Simulation summary

transition-state theory on optB88-vdW//r2SCAN+rVV10 predicts that the reaction SiH3(nBu) → SiH2(nBu)* + H* (with one of the surface's OH pulled off it and onto the Si in the product's settled form, so that the unit has no bond to the surface; SiH3(nBu) = butylsilane) on a-HfO₂ with a surface OH coverage of 6.7 per nm² (1.19 nm² cell, gas at 10 Pa) (remark: r2SCAN+rVV10 missed its lab check on sticking probabilities; a product has no bond to the surface, and might desorb; one patch of a glass that a learned potential made; the product can fall back, so it assumes a further step that takes 1 s; with estimated vibrations) has a log₁₀ of the net reaction rate per surface site (s⁻¹) at 150 °C, side reactions ignored of -11.5, a log₁₀ of the net reaction rate per surface site (s⁻¹) at 250 °C, side reactions ignored of -12.3, a log₁₀ of the net reaction rate per surface site (s⁻¹) at 350 °C, side reactions ignored of -12.8 and a log₁₀ of the net reaction rate per surface site (s⁻¹) at 450 °C, side reactions ignored of -13.1.

transition-state theory on r2SCAN+rVV10 predicts that HfCl4 adsorbed on a full inhibitor layer of ethanol (bound by EtOH → C2H5O* + ½ H2; 7.8 per nm²) on bare cubic TaN(100), distorted (1.54 nm² cell, gas at 10 Pa) (remark: not checked against measurements; its electronic state is in doubt; the ideal slab's distortion is peculiar to this cell; with estimated vibrations) has a base-10 logarithm of the equilibrium fractional coverage of the intact adsorbate at 250 °C, without reactions of -9.9.

transition-state theory on optB88-vdW//r2SCAN+rVV10 predicts that tetrakis(dimethylamido)hafnium adsorbed on a full inhibitor layer of butanethiol (bound by BuSH → C4H9S* + ½ H2; 5.0 per nm²) on Mo(110), with half a layer of O in threefold hollows (2×1) (1.82 nm² cell, gas at 10 Pa) (remark: not checked against measurements; with estimated vibrations) has a base-10 logarithm of the equilibrium fractional coverage of the intact adsorbate at 250 °C, without reactions of -7.0.

r2SCAN+rVV10 predicts that an inhibitor layer of aniline (bound by aniline → C6H6N* + ½ H2) on O-precovered W(110) (θ = 0.5 ML, threefold hollows, 2×1 structure) (1.70 nm² cell, 0.6 molecules per nm²) has a fractional surface coverage by the molecules' van der Waals spheres of 0.21, a maximum opening diameter of 9.9 angstrom and a mean z_top of the molecules above the surface of 3.6 angstrom.

transition-state theory on r2SCAN+rVV10 gives the reaction C7H5O* + H2 → benzaldehyde + H* at a full inhibitor layer of benzaldehyde (bound by benzaldehyde → C7H5O* + ½ H2; 2.5 per nm²) on clean ruthenium (0001) surface (1.57 nm² cell, gas at 10 Pa) (remark: this method missed its lab check on layers' densities and losses) a log k_b (base 10, backward reaction, s⁻¹) at 250 °C of 7.2, an Arrhenius activation energy of the gaseous product's desorption step, 250 °C of 3.29 eV, a log10 of the attempt frequency for desorption of the volatile product in s⁻¹ at 250 °C of 20.0, a log10 k in s⁻¹ for the product desorption step at 250 °C of -11.7 and a log10 of the reaction probability at 250 °C of -21.1.

ωB97M-V//r2SCAN+rVV10 predicts that MoO2Cl2 adsorbed on a full inhibitor layer of (dimethylamino)dimethyl(3,3,3-trifluoropropyl)silane (bound by SiMe2(C2H4CF3)(NMe2) + H* → SiC5H10F3* + C2H7N; 1.8 per nm²) on a-Al₂O₃ with a surface OH coverage of 7.2 per nm² (1.11 nm² cell) (remark: not checked against measurements; one patch of a glass that a learned potential made; the slab has a lower form) has an energy change on adsorption of the intact molecule (negative if bound) of -0.43 eV.

transition-state theory on optB88-vdW//r2SCAN+rVV10 predicts that the reaction O-H* + HfCl4 → O-HfCl3* + HCl at a full inhibitor layer of (dimethylamino)dimethyl(3,3,3-trifluoropropyl)silane (bound by SiMe2(C2H4CF3)(NMe2) + H* → SiC5H10F3* + C2H7N; 2.1 per nm²) on a-SiO₂ with a surface OH coverage of 4.1 per nm² (1.45 nm² cell, gas at 10 Pa) (remark: not checked against measurements; one patch of a glass that a learned potential made; the slab has a lower form; with estimated vibrations) has a log₁₀ of the net reaction rate per surface site (s⁻¹) at 150 °C, side reactions ignored of -1.1, a log₁₀ of the net reaction rate per surface site (s⁻¹) at 250 °C, side reactions ignored of -1.0 and a log₁₀ of the net reaction rate per surface site (s⁻¹) at 350 °C, side reactions ignored of -0.8.

r2SCAN+rVV10 predicts that the reaction AlMe3 → C3H8Al* + H* (by C-H scission; AlMe3 = trimethylaluminium) on disordered RuO2 layer on Ru(0001), with 3.8 OH per nm² (a model of ruthenium's native oxide) (1.57 nm² cell) (remark: this method missed its lab check on barriers; a structure isn't fully relaxed; one patch of a glass that a learned potential made; other bonds change too; the reference surface relaxed to a lower form) has an E_TS − E(separated reactants) of -1.07 eV and a largest step barrier relative to a minimum on the path of 1.70 eV.

rev-vdW-DF2//r2SCAN+rVV10 predicts that the reaction [C2H5O]* + MoO2Cl2 → Cl* + [C2H5O]MoO2Cl at a full inhibitor layer of ethanol (bound by EtOH + OH* → C2H5O* + H2O; 3.4 per nm²), less one molecule per cell, on amorphous MoO₃ with an OH density of 4.1 nm⁻², as a model of native Mo oxide (1.46 nm² cell) (remark: not checked against measurements; one patch of a glass that a learned potential made) has an overall energy change of reaction from isolated reactants to isolated products of 0.20 eV.

transition-state theory on optB88-vdW//r2SCAN+rVV10 predicts that the reaction MoOCl4 → MoOCl3* + Cl* on a-InGaZnO₄ with a surface OH coverage of 6.9 per nm² (1.16 nm² cell, gas at 10 Pa) (remark: r2SCAN+rVV10 missed its lab check on sticking probabilities; a higher saddle may lie on the way; includes a rearrangement of the surface; one patch of a glass that a learned potential made; other bonds change too; the adsorbed molecule has a nearly broken bond; the product can fall back, so it assumes a further step that takes 1 s; the product may have a lower form; the slab has a lower form) has a log₁₀ of the net reaction rate per surface site (s⁻¹) at 150 °C, side reactions ignored of -1.2, a log₁₀ of the net reaction rate per surface site (s⁻¹) at 250 °C, side reactions ignored of -1.0, a log₁₀ of the net reaction rate per surface site (s⁻¹) at 350 °C, side reactions ignored of -0.9 and a log₁₀ of the net reaction rate per surface site (s⁻¹) at 450 °C, side reactions ignored of -0.8.

rev-vdW-DF2//r2SCAN+rVV10 predicts that the reaction MoO2(acac)2 → MoO2(acac)* + acac* (MoO2(acac)2 = bis(acetylacetonato)dioxomolybdenum) on bare Pt(111) (1.67 nm² cell) (remark: r2SCAN+rVV10 missed its lab check on barriers; a lower path may exist; a structure isn't fully relaxed; the saddle covers only part of the step) has an activation barrier from the adsorbed state of 1.45 eV.

RPBE//r2SCAN+rVV10 gives the reaction Co(CO)3(NO) → Co(CO)2(NO)* + CO* on clean TiN(100) (1.16 nm² cell) (remark: r2SCAN+rVV10 missed its lab check on barriers; from a constrained structure, not a true saddle; its electronic state is in doubt; the adsorbed molecule has a nearly broken bond) an activation barrier from the adsorbed state of 0.54 eV.